transition-state theory on HSE06-D3(BJ)//r²SCAN+rVV10 gives the reaction O-H* + AlMe2(OiPr) → O-AlMe2* + iPrOH (first ligand exchange) on α-cristobalite SiO2(101) slab with 4.9 single Si–OH groups per square nanometer of surface (simulation cell of area 1.63 nm²) (remark: r2SCAN+rVV10 missed its lab check on barriers; the products lie above the transition state) a common logarithm of the rate coefficient in s⁻¹ for reaction from the adsorbed state at T = 100 °C of 10.7, a common logarithm of the rate coefficient in s⁻¹ for reaction from the adsorbed state at T = 200 °C of 11.1, a common logarithm of the rate coefficient in s⁻¹ for reaction from the adsorbed state at T = 300 °C of 11.3 and a common logarithm of the rate coefficient in s⁻¹ for reaction from the adsorbed state at T = 400 °C of 11.4.
B3LYP-D4/C-PCM predicts that the first intermediate in the aqueous cleavage of the Si-Si bond of Si(SiH3)F2-SiH3 (a cluster model of silicon) by F⁻ with NH4⁺ (3 further explicit waters, etchant at 1 mol/L, its parts already together, associative path; at this point: adduct) has a r(Si–Si_leaving) of 2.356 angstrom.
r²SCAN + T-matrix and Boltzmann transport gives Ge substituting for As (Ge_As) in cubic BAs (charge -1, defect conc. 1E20 cm-3, w/o free-carrier scattering) (remark: this method missed its lab check on dopants that give free carriers; the change in the bonds probably reaches beyond the atoms calculated) a loss of lattice thermal conductivity (LTC) at room temperature of 38 % and an increase in thermal resistivity at room temperature of 0.43 m K/kW.
harmonic transition-state theory on optB88-vdW//rev-vdW-DF2 predicts that the reaction SiBrI2* → SiBrI* + I* on Si/Ti-terminated C54-TiSi2(131) (axes a < b < c) (remark: the same calculation in rev-vdW-DF2 missed its lab check on barriers) has a log10 of the forward rate constant in s⁻¹ at 200 °C of 12.3, a log10 of the forward rate constant in s⁻¹ at 300 °C of 12.3 and a log10 of the forward rate constant in s⁻¹ at 400 °C of 12.3.
HSE06 on r²SCAN geometries gives an In atom (bonded to 5 O at 2.01 to 2.23 Å) in amorphous mixed oxide of indium, gallium and zinc in the atomic proportions 10:1:1 (quenched structure 2, no defects) (remark: such values missed their lab check, which had only other elements; a learned potential made the glass) a C_Q (e²qQ/h) of ¹¹⁵In of 360 MHz.
r²SCAN+rVV10//rev-vdW-DF2 gives CH2C(C)CC(CH)CH2(ads) → CH2C(C)CC(CH)CH(ads) + H(ads) on the Ru(10-15) surface (remark: the same calculation in rev-vdW-DF2 missed its lab check) an activation barrier relative to the adsorbed reactant of 1.11 eV.
r²SCAN+rVV10 on rescaled rev-vdW-DF2 geometries gives B substituting for one Ir atom 2.2 Å beneath the stepped Ir(211) surface (structural relaxation displaces boron from the site) (remark: the same calculation in rev-vdW-DF2 missed its lab check on pure metals; metastable, as the impurity lies over 1 eV lower away from the site) a B-on-Ir defect formation energy E_f (chemical potentials: gas-phase BH3 − 3/2 H2 for B, elemental solid for Ir) of -0.09 eV and an E_seg (vs. equivalent site 4.6 Å deep, negative when this site is preferred) of -0.72 eV.
LAK on r²SCAN geometries predicts that an O atom (bonded to 4 Zn; 3.94 Å from the defect) at interstitial H (charge +1; as a hydroxyl; nearest metals Zn at 2.4 Å, Zn at 2.5 Å, Zn at 2.5 Å, Zn at 2.5 Å and In at 2.6 Å) in a-InZnO (In:Zn = 1:3) (remark: such values missed their lab check; a learned potential made the glass) has an electric quadrupole coupling constant C_Q of the O-17 nucleus of -2.03 MHz.
scalar-relativistic LDA predicts that a pair of neutral N and Ga atoms in vacuum (lowest-lying state found, measured from the free-atom dissociation limit) (remark: not checked against measurements) has an E_int at R = 1.5 Å of -1.800 eV and an E_int at R = 1.6 Å of -2.559 eV.
r²SCAN gives an O atom (bonded to 2 In, 1 Ga and 1 Zn; 3.23 Å from the defect) at an O vacancy (charge 0; the missing O was bonded to 1 Ga and 2 Zn; nearest metals Zn at 1.5 Å, Ga at 1.7 Å, Zn at 1.9 Å, Zn at 3.2 Å and Zn at 3.5 Å) in amorphous InGaZnO4 (cooled at 3 K/ps) (remark: such values missed their lab check; a learned potential made the glass) an electric quadrupole coupling constant C_Q of the O-17 nucleus of 2.60 MHz and a ηQ of 0.71.
r²SCAN + dilute-defect thermodynamics gives orthorhombic Hf1 Si1 (Pnma, No. 62) (0.2 at% Si above stoichiometry) (remark: this method missed its lab check on diffusion in compounds; a lower path may exist) an effective activation energy for Hf vacancy-mediated diffusion along the a axis at 300 °C (formation + migration) of 4.62 eV, a Q_eff ∥ a (300 °C, Si antisite-vacancy pair, formation + migration) of 4.18 eV, an effective activation energy for divacancy-mediated diffusion along the a axis at 300 °C (formation + migration) of 6.08 eV and an effective activation energy for Hf interstitial-mediated diffusion along the a axis at 300 °C (formation + migration) of 11.61 eV.
HSE06 (partly with r²SCAN force constants) + T-matrix and Boltzmann transport gives Ga substituting for Zn (Ga_Zn) in B4 ZnO (charge state +1, free-carrier scattering neglected, defect concentration 1 × 10²⁰ cm⁻³, directionally averaged) (remark: the same calculation in r2SCAN missed its lab check on dopants that give free carriers; the defect's scattering is probably a little low) a LTC at room temperature with the defect modelled solely by changes in interatomic force constants of 49.8 W/(m·K).
ωB97M-V//ωB97X-D3(BJ) gives gaseous CoH(CO)2 (name: dicarbonylhydridocobalt) (remark: not checked against measurements; the double hybrid and the other functionals disagree) an EA_adiab of 1.17 eV and a VDE (anion) of 1.96 eV.
ωB97M-V//ωB97X-D3(BJ) predicts that gaseous Rh(Me-amd)(cod) (name: (1,5-cyclooctadiene)(N,N'-dimethylacetamidinato)rhodium) (remark: not checked against measurements) has a vertical ionization energy of 6.82 eV and an AIE of 6.41 eV.
transition-state theory on ωB97M-V//r²SCAN+rVV10 gives the reaction MoO2Br2 → MoO2Br* + Br* on amorphous TiO2 with 4.1 OH/nm² (in-plane cell area 1.46 nm², pressure of the gas 10 Pa) (remark: r2SCAN+rVV10 missed its lab check on sticking probabilities; one patch of a glass that a learned potential made; the product can fall back, so it assumes a further step that takes 1 s; the saddle may be that of another motion; with estimated vibrations) a common logarithm of the net per-site reaction rate in s⁻¹ at 150 °C, competition from other reactions ignored of -0.6, a common logarithm of the net per-site reaction rate in s⁻¹ at 250 °C, competition from other reactions ignored of -2.6, a common logarithm of the net per-site reaction rate in s⁻¹ at 350 °C, competition from other reactions ignored of -4.5 and a common logarithm of the net per-site reaction rate in s⁻¹ at 450 °C, competition from other reactions ignored of -5.9.
PBEsol on HSE06 geometries gives the model's 107 O atoms bonded to two Si in the amorphous SiO2 in a stack of structural model 4 of SiO2 on (001)-oriented Si (remark: atoms' shifts narrowly missed their lab check; one small model of the interface) a ⟨ΔEB⟩ of O 1s (initial state, zero at the mean line inside the amorphous SiO2) of 0.01 eV, an initial-state O 1s XPS shift (minimum, referenced to the average peak position inside the amorphous SiO2 film) of -0.25 eV and a highest initial-state contribution to the oxygen 1s binding-energy shift relative to the mean line inside the a-SiO2 of 0.47 eV.